When the reaction Sn(dmae)* + 3 F* → Sn vacancy + SnF3(dmae)(g) (dmae = 2-dimethylaminoethoxide) at a top Sn atom (originally bonded to 5 O and 1 F) on rutile SnO2(110) fluorinated to a coverage of 9.3 F atoms/nm² (1.29 nm² surface cell) is calculated with RPBE//r²SCAN+rVV10 (remark: not checked against measurements; a ligand is more a radical than an anion; a state may be metastable; its electronic state is in doubt; sensitive to the slab's thickness), the desorption energy of the etching product is 2.71 eV.
We ran ωB97M-V//r²SCAN+rVV10 on the reaction La(C2H5)3* → La vacancy + La(C2H5)3(g) at a top La atom (originally bonded to 8 Cl) on LaCl3(10-10) (1.96 nm² surface cell) (remark: not checked against measurements) and found that its desorption energy of the etching product is 4.42 eV.
We ran RPBE//r²SCAN+rVV10 on the reaction Zn(tfac)* + F* → Zn vacancy + ZnF(tfac)(g) (tfac = trifluoroacetylacetonate) at a top Zn atom (originally bonded to 5 F) on ZnF2(110) (1.65 nm² surface cell) (remark: not checked against measurements) and found that its desorption energy of the etching product is 1.08 eV.
We ran HSE06-D3(BJ)//r²SCAN+rVV10 on the reaction Pd(CH3CN)2* + 2 Cl* → Pd vacancy + PdCl2(CH3CN)2(g) at a top Pd atom (originally bonded to 4 Cl) on (110) face of alpha-PdCl2 (1.55 nm² surface cell) (remark: not checked against measurements; a state may be metastable) and found that its desorption energy of the etching product is 3.39 eV.
We ran ωB97M-V//r²SCAN+rVV10 on the reaction Hf(OiPr)3* + F* → Hf vacancy + HfF(OiPr)3(g) at a top Hf atom (originally bonded to 6 F) on HfF4(100) (1.52 nm² surface cell) (remark: not checked against measurements; a state may be metastable) and found that its desorption energy of the etching product is 4.31 eV.
We ran ωB97M-V//r²SCAN+rVV10 on the reaction Ca(C2H5)* + F* → Ca vacancy + CaF(C2H5)(g) at a top Ca atom (originally bonded to 7 F) on CaF2(111) (1.52 nm² surface cell) (remark: not checked against measurements) and found that its desorption energy of the etching product is 6.22 eV.
We ran rev-vdW-DF2//r²SCAN+rVV10 on the reaction Hf(NH3)* + 4 F* → Hf vacancy + HfF4(NH3)(g) at a top Hf atom (originally bonded to 6 F; already out on the surface, 6.3 Å from its lattice site) on F-terminated m-HfO2(-111) (18.3 F nm⁻²) (rebuilt surface geometry, in-plane cell area 1.31 nm²) (remark: not checked against measurements; the surface has many rebuilt forms, and lower ones may exist; the surface is metastable, as it has a lower form) and found that its desorption energy of the etching product is 2.27 eV.
We ran RPBE//r²SCAN+rVV10 on the reaction Ga(OiPr)3* → Ga vacancy + Ga(OiPr)3(g) at a top Ga atom (originally bonded to 5 F) on GaF3(01-12) (5-fold-coordinated site) (2.01 nm² surface cell) (remark: not checked against measurements; a state is an ion pair, not a neutral adsorbed molecule; a state may be metastable) and found that its desorption energy of the etching product is 0.94 eV.
When the reaction Ni(DME)* + 2 Cl* → NiCl2(DME)(g) (DME = 1,2-dimethoxyethane) at the added Ni atom (originally bonded to 4 Cl) on NiCl2(10-14) slab with one more NiCl2 unit (1.44 nm² surface cell) is calculated with rev-vdW-DF2//r²SCAN+rVV10 (remark: not checked against measurements), the desorption energy of the etching product is 1.53 eV.
We ran RPBE//r²SCAN+rVV10 on the reaction Y(CO)* + 3 F* → Y vacancy + YF3(CO)(g) at a top Y atom (originally bonded to 3 O and 3 F) on F-covered bixbyite Y2O3(111) with 3.1 F atoms per nm² (1.94 nm² surface cell) (remark: not checked against measurements; a state may be metastable) and found that its desorption energy of the etching product is 5.57 eV.